{"compound": "AlTi4C3", "space_group": "P63/mmc", "method": "anisotropic Eliashberg theory in r2SCAN", "anisotropic Migdal–Eliashberg critical temperature T_c (r²SCAN, SOC-corrected where applicable) [K]": 0.0}
{"compound": "Mg6Ca6Ba", "space_group": "Immm", "method": "anisotropic Eliashberg theory in r2SCAN", "anisotropic Migdal–Eliashberg critical temperature T_c (r²SCAN, SOC-corrected where applicable) [K]": 0.0}
{"compound": "Ti3B4", "space_group": "Immm", "method": "anisotropic Eliashberg theory in r2SCAN", "anisotropic Migdal–Eliashberg critical temperature T_c (r²SCAN, SOC-corrected where applicable) [K]": 0.0}
{"compound": "Sc5GeS5", "space_group": "C2/m", "method": "anisotropic Eliashberg theory in r2SCAN", "anisotropic Migdal–Eliashberg critical temperature T_c (r²SCAN, SOC-corrected where applicable) [K]": 0.0}
{"compound": "Nb5Ge", "space_group": "Cmmm", "method": "anisotropic Eliashberg theory in r2SCAN", "anisotropic Migdal–Eliashberg critical temperature T_c (r²SCAN, SOC-corrected where applicable) [K]": 2.1}
{"compound": "ZnY2O2", "space_group": "I4/mmm", "method": "anisotropic Eliashberg theory in r2SCAN", "anisotropic Migdal–Eliashberg critical temperature T_c (r²SCAN, SOC-corrected where applicable) [K]": 0.0}
{"compound": "GaGeO2", "space_group": "R3m", "method": "anisotropic Eliashberg theory in r2SCAN", "anisotropic Migdal–Eliashberg critical temperature T_c (r²SCAN, SOC-corrected where applicable) [K]": 5.9}
{"compound": "NbScB3", "space_group": "Cmcm", "method": "anisotropic Eliashberg theory in r2SCAN", "anisotropic Migdal–Eliashberg critical temperature T_c (r²SCAN, SOC-corrected where applicable) [K]": 0.2}